Computed values

r2SCAN+rVV10 predicts that TMSDMA on the clean Rh(111) surface (coverage 1.01 per nm², intact) has a slab deformation energy of 0.17 eV, an adsorbate preparation energy of 0.33 eV, a ΔE$_{int}$ of the deformed adsorbate and slab of -2.03 eV and an E$_{ads}$,nl (nonlocal dispersion part of the adsorption energy) of -0.77 eV.
ωB97X-D3(BJ) gives the transition state of the gas-phase protolysis CoCp(CO)2 + N2H4 → Co(NH2NH)(CO)2 + CpH (singlet path) a distance between the Co and C atoms of the bond being broken of 4.15 Å, a MBO of the breaking Co–C bond of 0.00, a distance between the H and N atoms of the bond being broken of 1.27 Å, a MBO of the breaking H–N bond of 0.41, a Co-N distance (forming bond) of 1.87 Å and a BO_Mayer(Co–N) of the forming bond of 1.15.
rev-vdW-DF2 gives the reaction SiCl2I2* → SiCl2I* + I* on Mo/Si-terminated tetragonal MoSi2(110) (remark: this method missed its lab check; the barrier may be too low, as DFT didn't follow the whole path) a forward barrier E$_a$,fwd, referenced to the adsorbed reactant of 0.29 eV and a transition-state energy referenced to the vapor-phase reactant of -2.49 eV.
scalar-relativistic ωB97M-V gives an isolated pair of neutral Tc and I atoms (lowest electronic state found, relative to the separate atoms) (remark: not checked against measurements) a two-body interaction energy at 1.4 Å separation of 51.62 eV, a two-body interaction energy at 1.5 Å separation of 33.65 eV, a two-body interaction energy at 1.6 Å separation of 21.38 eV, a two-body interaction energy at 1.8 Å separation of 7.277 eV, a two-body interaction energy at 2 Å separation of 0.976 eV and a two-body interaction energy at 2.2 Å separation of -1.704 eV.
LDA on r2SCAN+rVV10 geometries gives an O-site vacancy at the (010)-plane 180° domain wall in Pca2₁ orthorhombic HfO$_2$ (with the tetragonal pattern reversed and the polar layers in register, which is locally Pbca, charge +2, defect at (0.25, 0.25, 0.25) of the non-polar parent's cell, 4-fold O site, one defect per 53 Å² of wall) (remark: not checked against measurements; uncorrected for its images' field, which can attract the wall) a magnitude of ΔE between the domains on either side of the wall of 0.001 eV.
PBEsol ΔSCF on r2SCAN geometries predicts that a Ge dopant on a Si site complexed with an O dopant on a N site (Ge$_\text{Si}$–O$_\text{N}$) in β-trisilicon tetranitride (P6$_3$/m, hexagonal) (charge +1, on the N site with 3 Si at 1.73 Å, atom: Ge with 3 N at 1.79 Å and 1 O at 1.93 Å, part of the defect) (remark: such values missed their lab check) has a Ge 2p core-level binding energy shift relative to substitutional Ge on the Si site in charge state 0 of 1.20 eV.
HSE06 on r2SCAN geometries gives an In atom (bonded to 6 O; 2.82 Å from the defect) at an O vacancy holding two H (charge +2; as one H on metal and a hydroxyl; the missing O was bonded to 3 In and 1 Zn; nearest metals In at 2.0 Å, Zn at 2.1 Å, In at 2.3 Å, In at 2.7 Å and Ga at 3.1 Å) in amorphous In-Ga-Zn oxide (In:Ga:Zn = 4:2:3) (remark: such values missed their lab check, which had only other elements; a learned potential made the glass) a quadrupole coupling constant C_Q of ¹¹⁵In of -160 MHz.
PBE0-D3(BJ)//ωB97X-D3(BJ) gives H-atom loss on electron ionization of gaseous CHFClI (products: CFClI⁺ + H + 2 e⁻) a thermodynamic threshold energy at 0 K of 11.80 eV.
r²SCAN predicts that indium-doped wurtzite GaN (16.7% of cation sites) ((0001) film at 0% biaxial strain, one quasi-random Ga40In8N48 cell) (remark: not checked against measurements) has a static dielectric constant perpendicular to c at fixed strain of 10.18 and a clamped static relative permittivity along the c axis of 11.30.
r2SCAN+rVV10 predicts that wurtzite GaN with Ca on 8.33% of the cation sites and Si on 8.33% of the cation sites ((0001) film at +2% biaxial strain, one quasi-random Ga40Ca4Si4N48 cell) (remark: this method missed its lab check) has an electronic dielectric constant in the basal plane of 5.53 and an extraordinary component of the high-frequency dielectric tensor, E ∥ c of 5.56.
r2SCAN+rVV10//rev-vdW-DF2 gives cyclo[CCHCHCHCHCH] adsorbed on Mo(110) (remark: the same calculation in rev-vdW-DF2 missed its lab check) a formation energy referenced to gas-phase CH$_4$ and H$_2$ of 5.35 eV.
PBE0-D3(BJ)/SMD//B3LYP-D4 gives the aqueous-phase reaction of NH$_3$ with Si(SiH$_3$)(OH)$_2$-SiH$_3$ (Si cluster model) that breaks the Si-Si bond (3 further explicit waters, etchant at 1 mol/L, an alternative to the lowest path found, associative path) (remark: this method missed its lab check) a Gibbs energy of activation at 25 °C taken as the largest increase from the reactants or any preceding minimum of 91.6 kJ/mol.
r2SCAN-D4//ωB97X-D3(BJ) predicts that the gas-phase dissociative electron attachment e⁻ + Zr(iPr)(OMe)3 → Zr(iPr)(OMe)2 + OCH3⁻ (remark: not checked against measurements) has a thermodynamic threshold energy at 0 K of 3.40 eV.
r2SCAN+rVV10 on rescaled rev-vdW-DF2 geometries predicts that one Ag-for-Si substitution 3.2 Å deep in Mo$_3$Si(110) with Si termination (remark: the same calculation in rev-vdW-DF2 missed its lab check on pure metals) has a formation energy of substitutional Ag on the Si site (referenced to the elemental solids) of 2.73 eV.
rev-vdW-DF2 predicts that CCCC on the Si-terminated PtSi(011) surface (axes b < a < c) has a net Bader charge of the adsorbate of -1.58 e, a work function shift on adsorption at 1 adsorbate per 1.58 nm² of 0.05 eV and a highest-frequency harmonic mode of the adsorbate of 1985 1/cm.
RPA@PBEsol on r2SCAN+rVV10 geometries gives a bilayer of WSSe (S-W-Se from the bottom) on MoSe2 midway between AbA BcB and AbA CaC stacking (sites lettered from the bottom, anions in capitals, strained to a common lattice) (remark: not checked against measurements; sensitive to the layer spacing, which this method didn't relax) a total energy referenced to the AbA BcB-stacked structure of 17.98 meV per unit cell.
GGA-PBEsol gives beryllium-doped wurtzite ZnO (8.33% of cation sites) (stress-free, one quasi-random Zn44Be4O48 cell) (remark: not checked against measurements) a static dielectric constant perpendicular to c at fixed strain of 9.64 and a clamped static relative permittivity along the c axis of 10.52.
r2SCAN+rVV10 + harmonic transition-state theory on rescaled r2SCAN geometries and vibrations predicts that interstitial H diffusion in niobium(III) nitride (NbN) (P-6m2, hexagonal) (no tunneling, in the slowest direction, within the (001) plane) (remark: not checked against measurements) has a base-10 logarithm of the diffusivity D (m²/s) at 100 °C of -36.5, a base-10 logarithm of the diffusivity D (m²/s) at 400 °C of -22.7, a base-10 logarithm of the diffusivity D (m²/s) at 800 °C of -16.3, a diffusion activation energy Q (from the slope of the Arrhenius plot at 400 °C) of 2.30 eV and a log10 of the diffusion pre-exponential factor D$_0$ (m²/s) at 400 °C of -5.5.
r²SCAN gives wurtzite Al0.67Sc0.33N with B on 16.7% of the cation sites ((0001) film at +2% biaxial strain, one quasi-random Al24Sc16B8N48 cell) (remark: not checked against measurements) a static dielectric constant perpendicular to c at fixed strain of 11.30 and a clamped static relative permittivity along the c axis of 17.97.
PW6B95-D3(BJ)//ωB97X-D3(BJ) predicts that the gas-phase oxidative addition RhCl(PF3)2 + H2 → RhH2Cl(PF3)2 (remark: the same calculation in ωB97M-V missed its lab check on activation energies) has an enthalpy of the singlet transition state for step 2 of 2 relative to the separated reactants at 298 K of -28.2 kJ/mol.
rev-vdW-DF2 on r2SCAN+rVV10 geometries gives 1T-TiS$_2$ monolayer, free-standing, with adjacent upper-face and lower-face S vacancies at minimum separation and one Cr atom (remark: not checked against measurements; the empty opening is metastable; assumes that the spin changes freely; a lower state that displaces an atom of the sheet isn't counted; a site away from the opening is lower) a through-sheet diffusion barrier from the deepest site of 1.20 eV.
r2SCAN on HSE06 geometries predicts that a Ge dopant on a Hf site (Ge$_\text{Hf}$) in hafnium zirconate (HfZrO$_4$) (Pc, monoclinic) (polar orthorhombic phase, Hf and Zr in alternate (001) planes, charge -1, spin 1/2, about C1 symmetry, nucleus: Hf with 7 O at 2.07 to 2.26 Å, 3.49 Å from the atom with the most spin) (remark: this charge is never the stable one; the isotropic part lacks core polarization) has an A$_{iso}$(¹⁷⁷Hf) of 7.05 MHz and a dipolar ¹⁷⁷Hf hyperfine coupling constant T (A∥ = a$_{iso}$ + 2T) of 0.90 MHz.
rev-vdW-DF2 predicts that the sublimation 1/2 Sn2F4(s) → SnF2(g) (molecules joined by long bonds, space group C2/c, 4 formula units per primitive cell) (remark: this method missed its lab check on differences between like compounds; this functional's sublimation energies depend on the pseudopotentials) has a ΔE$_{sub}$ (static, no vibrations) of 161.0 kJ/mol and a molar sublimation enthalpy Δ_subH_m(298 K) of 157.0 kJ/mol.
r2SCAN+rVV10 predicts that Pca21-phase ZrO$_2$ doped with 3.12% La and 3.12% Ga (cation-site basis) and containing 1.56% compensating O vacancies (O-site basis) (stress-free, one quasi-random Zr30LaGaO63 cell, single domain, axis 1 the long one and 3 along the polarization as counted from fluorite) (remark: not checked against measurements) has a piezo coefficient d33 of -3.6 pm/V, a piezo coefficient d31 of -1.7 pm/V, a piezo coefficient d32 of -4.2 pm/V, a piezo coefficient d15 of -2.4 pm/V, a piezo coefficient d24 of 6.9 pm/V and a d33,f (clamped film, along c) of -5.46 pm/V.
ωB97M-V without VV10//ωB97X-D3(BJ) gives gaseous MoCp(NH2) (name: amido(cyclopentadienyl)molybdenum) a net dipole moment of 0.64 D.
BEEF-vdW on rescaled rev-vdW-DF2 geometries predicts that one gallium atom incorporated in MnP-type RhSi at the rhodium lattice site 0.5 Å below the (011) surface terminated by silicon (axes b < a < c, Ga relaxes off the site) (remark: the same calculation in rev-vdW-DF2 missed its lab check on pure metals; reference state: a whole plane shifted sideways, so it may depend on the slab's size) has an E$_{segr}$ from a like site at 3.3 Å depth to this site (negative if exothermic) of -0.71 eV.
LC-ωPBE-D3(BJ)/SMD//B3LYP-D4 predicts that the aqueous cleavage of the Hf-O bond of Hf(OH)3-OHf(OH)3 (a cluster model of HfO2) by F⁻ (no further explicit waters, etchant at 1 mol/L, a path on which the metal first binds the new group) (remark: this method missed its lab check; includes the metal's uptake of water; the metal may hold too few waters; with so few waters the separated reactants lie too high, so the etchant seems too reactive; forms with a further bridge, which can be much lower, were left out) has a relative Gibbs energy of the pre-reactive complex (25 °C, separated reactants as zero) of -37.8 kJ/mol, a Gibbs free energy of the first transition state (Hf-F bond formation) relative to the separated reactants at 25 °C of -21.7 kJ/mol, a Gibbs free energy at 25 °C of intermediate Int1 (after the metal binds a new ligand other than water, before bond cleavage) referenced to the infinitely separated reactants of -100.6 kJ/mol, a Gibbs energy ΔG of transition state 2 (transfer of hydrogen) relative to the infinitely separated reactants at 25 °C of 9.1 kJ/mol, a second-intermediate free energy referenced to the free reactants (bond not yet broken, entering group other than water bonded to the metal, 25 °C) of -47.6 kJ/mol and a relative Gibbs energy of TS3 (Hf-O scission, 25 °C, separated reactants = 0) of 7.4 kJ/mol.
scalar-relativistic PBE0 gives an isolated pair of neutral K and Hf atoms (lowest electronic state found, relative to the separate atoms) (remark: not checked against measurements; lacks spin-orbit coupling, which matters here) a two-body interaction energy at 1.6 Å separation of 14.49 eV, a two-body interaction energy at 1.8 Å separation of 7.033 eV, a two-body interaction energy at 2 Å separation of 3.536 eV, a two-body interaction energy at 2.2 Å separation of 1.842 eV, a two-body interaction energy at 2.4 Å separation of 0.933 eV and a two-body interaction energy at 2.6 Å separation of 0.396 eV.
B2GP-PLYP-D3(BJ)//ωB97X-D3(BJ) gives gaseous Mo(MeCp)2⁺ (quartet, cation of: bis(methylcyclopentadienyl)molybdenum) (remark: the doublet is spin-contaminated, so the true gap may differ much) an E$_{elec}$(S = 1/2) − E$_{elec}$(S = 3/2) of 0.48 eV.
ωB97M(2)//PBE0-D3(BJ) predicts that the gas-phase reaction SiF3(NHMe) → SiHF3 + HN=CH2 (remark: not checked against measurements) has a single-step barrier height in enthalpy at 298 K of 344.7 kJ/mol.
r2SCAN+rVV10 predicts that the reaction Si-O + HF → Si-F + H-O of one molecule with one Si-O bond in densified SiO$_2$ glass (at one 1.62 Å bond picked as typical, with the attacked Si bonded to 4 O, and the leaving O to 2 Si at an angle of 139° to the bond, in the product) (remark: the glass is a bond-switching model; the attacked bond doesn't fully break) has a q$_{Bader}$(attacked Si) of 3.28 e, a Bader charge of the leaving oxygen of -1.52 e, a partial charge (Bader) on the molecule's F of -0.87 e and a net atomic charge of the transferred H from Bader analysis of 0.68 e.
r2SCAN+rVV10 gives antipolar orthorhombic (Pbca) ZrO2 with Li on 6.25% of the cation sites and compensating vacancies on 4.69% of the O sites (stress-free, one quasi-random Zr30Li2O61 cell) a mean Bader charge on Li atoms of 0.91 e, a mean Bader charge on Zr atoms of 2.68 e and a mean Bader charge on O atoms of -1.35 e.